DFT results

MgCl₂ (10-14) surface, reaction Mg* + 2 Cl* + 2 Hhfac(g) → Mg vacancy + Mg(hfac)2(g) + 2 HCl(g) at a top Mg atom (originally bonded to 5 Cl), 1.56 nm² slab cell
functional: HSE06-D3(BJ)//r2SCAN+rVV10
remark: r2SCAN+rVV10 missed its lab check on which materials etch
overall reaction energy, normalized per atom removed: 2.09 eV

bare Rh(111), surface Rh atom (bonded to H and 9 Rh; level with the adsorbate-free surface's top heavy atom; one of 6 alike) beside reacted AsH3 (split into As (on Rh) and 3 × H (on Rh)), coverage 1.01 per nm²
functional: PBEsol ΔSCF on r2SCAN+rVV10 geometries
remark: its lab check passed, but had no case like this; other products may be lower
Rh 3d5/2 binding energy (referenced to the Fermi level, calibrated to one measured line): 306.82 eV
binding energy offset of the rhodium 3d5/2 photoemission peak from the substrate's own peak: -0.40 eV

the gas-phase reaction Rh(MeCp)(CO)2 → Rh(MeCp)(CO) + CO
functional: r2SCAN-D4//PBE0-D3(BJ)
remark: not checked against measurements; the program warned about an electronic state; a ground state's spin is unsure
bond-breaking enthalpy at 298 K: 248.7 kJ mol⁻¹

polar orthorhombic Pca2₁ ZrO₂ with an O vacancy at the 180° domain wall on (100), defect of charge +2 at the 3-coordinated O site (0.25, 0.75, 0.25) in paraelectric parent coordinates, one per 51 Å² of wall, tetragonal pattern unreversed, polar layers unshifted, oxygen staying within its cation tetrahedron as the wall advances
functional: r2SCAN on r2SCAN+rVV10 geometries
remark: not checked against measurements; the defect changes its form as the wall passes; a layer can be half reversed, so the wall's places are only nominal; the wall slides freely from some places; the fixed cell favours places midway through a step; depends on the cell's width; uncorrected for its images' field, which can attract the wall
overall barrier to wall passage through the defect, lower-barrier direction: 0.692 eV
highest overall energy barrier for domain-wall motion past the defect in the harder direction: 0.702 eV

α-quartz GeO₂, Fe atom occupying a Ge lattice site
functional: HSE06
remark: this method missed its lab check
maximum stable charge state, q_max: 1 e
lowest stable charge state q: -1 e

4-layer stack of BN in Ab Bc Ca Ac stacking, stacking listed bottom to top, anions in uppercase
functional: optB86b-vdW
remark: not checked against measurements
fixed lattice constant (a = a_monolayer): 2.510 angstrom
binding energy per interface between layers: 25.25 meV Å⁻²
potential step (top vacuum minus bottom vacuum): 289.5 mV
out-of-plane polarization P_2D (positive upward): 2.563 pC/m

P-doped 2H-MoSe₂ (P63/mmc) with 1.56% of Se sites substituted (5.0×10²⁰ cm⁻³), bulk layered structure, periodically repeated neutral impurities, r2SCAN+rVV10 lattice of the pure host, spin-orbit coupling not included
functional: r2SCAN on r2SCAN+rVV10 geometries
remark: not checked against measurements
retained spectral weight (unfolded band, Fermi surface): 58 %
P character of the band at the Fermi surface: 9.3 %
replaced-atom character of the undoped band at the Fermi surface: 0.5 %

amorphous In-Ga-Zn oxide (In:Ga:Zn = 3:1:2), O atom (bonded to 1 In, 1 Ga and 1 Zn at 1.82 to 2.08 Å), defect-free, quenched sample 3
functional: r2SCAN
remark: such values missed their lab check; a learned potential made the glass
C_Q (e²qQ/h) of ¹⁷O: 4.86 MHz
quadrupolar asymmetry: 0.65

heavily arsenic-doped Si₃Ge (P-4m2) with 12.5% germanium-site substitution (1.5×10²¹ cm⁻³), neutral dopants arranged periodically in an ordered alloy, fixed undoped r2SCAN cell, without spin-orbit interaction
functional: HSE06 on r2SCAN geometries
remark: this method missed its lab check
theoretical ΔE_g on doping (host-like band edges): -0.161 eV

bare p(2×2)-reconstructed Si₀.₅Ge₀.₅(100) surface with buckled dimers, one impact of a neutral 25 eV Ar atom, incident along the normal, aimed at a point 0.1 Å from the highest atom, which is Ge, on a line that passes 0.09 Å from Ge at the top and 1.84 Å from Ge 1.7 Å below the top, slab at 0 K
functional: RPBE on r2SCAN geometries
remark: not checked against measurements; a longer run might end differently; one trajectory, not a mean
permanent energy change of the relaxed substrate and any sputtered or scattered species at rest, referenced to the unbombarded substrate and free projectile: 2.71 eV

Na adatom on freestanding h-BN monolayer with a B vacancy, biaxially stretched by 6%
functional: rev-vdW-DF2 on r2SCAN+rVV10 geometries
remark: not checked against measurements; leaving the opening costs more
penetration barrier through the sheet from the landing site: 1.57 eV

CaSi₂ (calcium silicide) (space group R-3m, no. 166), Ca self-interstitial
functional: PBEsol
remark: the same calculation in r2SCAN missed its lab check on diffusion in compounds; a lower path may exist
activation energy for migration along [001]: 2.85 eV
activation energy for diffusion along c (formation + migration), stoichiometric crystal at 300 °C: 6.46 eV

layered hexagonal (held flat) AlN with Lu on 41.7% of the cation sites, stress-free, one quasi-random Al28Lu20N48 cell
functional: HSE06 on r2SCAN+rVV10 geometries
remark: not checked against measurements
valence band edge relative to the wurtzite VBM, with levels aligned at the anions: 1.12 eV
CBM relative to wurtzite CBM (aligned at the anions): -0.39 eV

the gas-phase dissociation SbCl4 → SbCl3 + Cl
functional: B2GP-PLYP-D3(BJ)//ωB97X-D3(BJ)
remark: not checked against measurements
bond strength (BDE, 0 K): 0.86 eV

diamond cubic Si (space group Fd-3m, no. 227), substitutional Rh, total spin moment of 0 μB in the +1 charge state and 1 μB in the 0 charge state
functional: HSE06
remark: such barriers missed their lab check, and real ones can be far lower
Marcus-theory energy barrier to electron capture, initial charge +1: 0.22 eV
classical hole capture barrier at charge 0 from the configuration coordinate diagram: 0.35 eV
Marcus barrier for hole capture in charge state 0: 0.23 eV

amorphous SiO₂ surface with an OH density of 4.1 nm⁻², reaction Ru(chd)(CO)3 → Ru(chd)(CO)2* + CO (Ru(chd)(CO)3 = tricarbonyl(1,3-cyclohexadiene)ruthenium) at a full inhibitor layer of acetic acid (bound by AcOH + OH* → C2H3O2* + H2O; 3.4 per nm²), in-plane cell area 1.45 nm², pressure of the gas 10 Pa
functional: transition-state theory on HSE06-D3(BJ)//r2SCAN+rVV10
remark: not checked against measurements; one patch of a glass that a learned potential made; the slab has a lower form; with estimated vibrations
Arrhenius activation energy at 250 °C, relative to the adsorbed state: 1.62 eV
log10 of the forward rate constant from the adsorbed state (s⁻¹) at 250 °C: -1.6
log10 of the rate constant of the reverse reaction in s⁻¹ at 250 °C: 10.6
E_a for desorption of the gaseous product (Arrhenius, 250 °C): 0.26 eV
250 °C desorption rate constant of the gaseous product, as log10(k/s⁻¹): 11.0
log10 of the probability of reaction per gas-surface collision at 250 °C: -13.7